First-principles data

LaH$_2$F (P6/mmm, #191), -0.8% [11$\bar{2}$0] uniaxial strain by DFT (PBEsol) → lowest Γ-point phonon frequency excluding acoustic modes (imaginary reported as negative) 41.07 cm^-1
2H-WSe2 (P63/mmc) by optB88-vdW → lowest Γ-point phonon frequency excluding acoustic modes (imaginary reported as negative) 23.11 cm^-1
ordered W$_{0.5}$Mo$_{0.5}$O$_3$ (Cmm2, #35) by MACE-MPA-0 (machine-learned potential) → lowest Γ-point phonon frequency excluding acoustic modes (imaginary reported as negative) 26.39 cm^-1
Hf3SnO8 (I-42m) by SevenNet-l3i5 (machine-learned potential) → lowest Γ-point phonon frequency excluding acoustic modes (imaginary reported as negative) 22.02 cm^-1
cubic perovskite WSrO$_3$ by DFT (PBEsol) → lowest Γ-point phonon frequency excluding acoustic modes (imaginary reported as negative) 94.81 cm^-1
Sn3Si5 (P-43m), +2.4% uniaxial strain along [111], other dimensions held by GFN1-xTB (tight binding) → lowest Γ-point phonon frequency excluding acoustic modes (imaginary reported as negative) 41.52 cm^-1
Ti2InC (P63/mmc), at 12 GPa by DFT (PBEsol) → lowest Γ-point phonon frequency excluding acoustic modes (imaginary reported as negative) 77.37 cm^-1
ordered Ge$_{0.375}$Si$_{0.625}$ (Cmm2, #35), uniaxial [010] strain of +1.6%, laterally clamped by Tersoff (force field) → lowest Γ-point phonon frequency excluding acoustic modes (imaginary reported as negative) 172.7 cm^-1
TiO$_2$-II (Pbcn, #60), -1.5% [001] uniaxial strain by rigid-ion Morse (force field) → lowest Γ-point phonon frequency excluding acoustic modes (imaginary reported as negative) 216.9 cm^-1
HfGeSi$_2$O$_8$ (C2/m, #12) by PET-MAD-S 1.6 (machine-learned potential) → lowest Γ-point phonon frequency excluding acoustic modes (imaginary reported as negative) 103.3 cm^-1
Ti-Ru-Ir-Al compound TiRuIrAl (P4mm, #99), at 9 GPa by DFT (PBEsol) → lowest Γ-point phonon frequency excluding acoustic modes (imaginary reported as negative) 153.7 cm^-1
wurtzite ZnS (P6$_3$mc, #186) by DFT (PBE) → lowest Γ-point phonon frequency excluding acoustic modes (imaginary reported as negative) 66.97 cm^-1, mean electronic dielectric constant ε$_∞$ 5.845; vs experiment: ZnS (phase not stated): electronic permittivity = 5